First-principles data

Crystal  Symmetry  Theory  Formation enthalpy [eV/atom]
CeCuSn  P6_3/mmc  r2SCAN meta-GGA  -0.60
Y2Rh2Zn  C2/c  r2SCAN meta-GGA  -0.79
La4MgIn3  I4/mmm  r2SCAN meta-GGA  -0.52
K2CaHgSb2  Ibam  r2SCAN+rVV10  -0.68
Sc6Fe2In  Immm  r2SCAN meta-GGA  -0.17
RbCuPuBr6  C2/c  r2SCAN+U+rVV10  -1.42
K3NpV2S6  C2/m  r2SCAN meta-GGA  -1.55
RbNa3Ag2Sb2  Pm  r2SCAN+rVV10  -0.39
Zr6O  Pnma  r2SCAN meta-GGA  -0.83
SrAuSi  P-6m2  r2SCAN meta-GGA  -0.71
LaYRhGe  Amm2  r2SCAN meta-GGA  -0.90
Sr2MnAmO6  Fm-3m  r2SCAN+U  -2.81